When Cr3Rh4 [I4/mmm] (ε_biax = +1.5% in the (001) plane) is calculated with r2SCAN, the lattice constant a is 2.678 Å, the lattice constant c is 25.38 Å, the density is 10.36 g/cm³, the mean distance to the nearest neighbour is 2.540 Å, the shortest distance from Rh to its first shell of neighbours is 2.533 Å and the longest distance from Rh to its first shell of neighbours is 2.803 Å.

When RuBi2 [C2/m] is calculated with PET-OMat-S (machine-learned potential), the formation energy is 0.16 eV per atom.